## baddeleyite-type HfO2, Ta atom occupying a Hf lattice site complexed with an Y atom occupying a Hf lattice site (Ta_Hf–Y_Hf), charge -1, spin 1/2, about C1 symmetry, nucleus: Hf with 7 O at 2.04 to 2.24 Å, 3.41 Å from the atom with the most spin
PBEsol on HSE06 geometries results
remark: hardly checked against measurements for such a metal; the isotropic part lacks core polarization
isotropic ¹⁷⁷Hf hyperfine coupling a: 24.7 MHz
axial ¹⁷⁷Hf hyperfine coupling b (A∥ = a + 2b): -0.46 MHz

## HfZrO4 [Pc], Mg on Hf's site next to W on Hf's site, polar orthorhombic phase, Hf and Zr in alternate (001) planes, charge -2, spin 1, about C1 symmetry, nucleus: Hf with 7 O at 2.05 to 2.25 Å, 3.53 Å from the atom with the most spin
HSE results
remark: hardly checked against measurements for such a metal; the isotropic part lacks core polarization
isotropic ¹⁷⁷Hf hyperfine coupling a: 4.21 MHz
axial ¹⁷⁷Hf hyperfine coupling b (A∥ = a + 2b): 0.27 MHz

## zircon-type HfSiO4, Si antisite on the Hf site complexed with a vacancy on the O sublattice (Si_Hf–V_O), charge +1, spin 1/2, about Cs symmetry, nucleus: Hf with 8 O at 2.10 to 2.28 Å, 3.65 Å from the atom with the most spin
DD-PBE0 on HSE06 geometries results
remark: this charge is never the stable one; the isotropic part lacks core polarization
isotropic ¹⁷⁷Hf hyperfine coupling a: 29.8 MHz
axial ¹⁷⁷Hf hyperfine coupling b (A∥ = a + 2b): 2.24 MHz

## alpha-Al2O3, Hf atom occupying an Al lattice site complexed with a vacancy on the O sublattice (Hf_Al–V_O), charge -1, spin 1, about C1 symmetry, nucleus: Hf with 5 O at 2.09 to 2.40 Å, part of the defect and with the most spin
HSE results
remark: hardly checked against measurements for such a metal; the ground state is unsure; the orbital term is left out, and may be large; the isotropic part lacks core polarization
isotropic ¹⁷⁷Hf hyperfine coupling a: 12.9 MHz
axial ¹⁷⁷Hf hyperfine coupling b (A∥ = a + 2b): 1.40 MHz

## wurtzite AlN, C atom occupying a N lattice site complexed with a Hf atom occupying an Al lattice site (C_N–Hf_Al), charge -1, spin 1/2, about Cs symmetry, nucleus: Hf with 1 C at 2.05 Å and 3 N at 2.06 to 2.14 Å, part of the defect and with the most spin
DD-PBE0 on HSE06 geometries results
remark: hardly checked against measurements for such a metal; the orbital term is left out, and may be large; the isotropic part lacks core polarization
isotropic ¹⁷⁷Hf hyperfine coupling a: 88.4 MHz
axial ¹⁷⁷Hf hyperfine coupling b (A∥ = a + 2b): 23.6 MHz